First-principles data

## BiSbI6 in P312, trigonal, 2D sheet, 1 ML
PBE+D3(BJ) results
cleavage energy: 0.20 J/m^2

## BiSbS3 in C2/m, monoclinic, 2D sheet, 1 ML
DFT (LDA) results
cleavage energy: 0.39 J/m^2